Calculated properties

r2SCAN with HSE06's shift predicts that melt-quenched amorphous Ge0.14Sb0.05Te0.81 (remark: a learned potential made the glass) has a refractive index at a wavelength of 1550 nm of 4.666.
r2SCAN with HSE06's shift predicts that amorphous Ge31As26S23Se20 (remark: a learned potential made the glass) has a refractive index at a wavelength of 1550 nm of 3.060.